Ca-Au-In-Ga compound CaAuInGa (#12), under 1.5 GPa
functional: DFT (r2SCAN)
largest Ga–ligand distance in the first coordination shell: 3.045 Å
volumetric change: -2.065 %

ordered Ga0.25Al0.75N (#38), uniaxial strain ε = -1% along [100]
functional: DFT (r2SCAN)
largest Ga–ligand distance in the first coordination shell: 1.947 Å
strain averaged over the two transverse directions: 0.235 %

In2Ga2S3Se (#8), (100) in-plane biaxial strain of +1%
functional: r²SCAN+D3(BJ)
largest Ga–ligand distance in the first coordination shell: 2.620 Å
strain component in the direction normal to (100): -0.637 %

InGa3AsBi3 (#38), (001) in-plane biaxial strain of -0.5%
functional: DFT (r2SCAN)
largest Ga–ligand distance in the first coordination shell: 2.779 Å
strain component in the direction normal to (001): 0.493 %

Ga3AlP2As2 (Pmm2), at 0.5 GPa
functional: DFT (r2SCAN)
largest Ga–ligand distance in the first coordination shell: 2.433 Å
volumetric change: -0.609 %

Ga5AlP4Sb2 (#25), (001) in-plane biaxial strain of +1.5%
functional: hybrid DFT (HSE06)
largest Ga–ligand distance in the first coordination shell: 2.622 Å
strain component in the direction normal to (001): -1.313 %

In2AlGaSe4 (indium aluminum gallium selenide) (#1), (001) in-plane biaxial strain of -1.6%
functional: DFT (PBEsol)
largest Ga–ligand distance in the first coordination shell: 2.443 Å
strain component in the direction normal to (001): 1.427 %

InGa3As2Sb2 (#38), under 2 GPa
functional: DFT (r2SCAN)
largest Ga–ligand distance in the first coordination shell: 2.616 Å
volumetric change: -3.199 %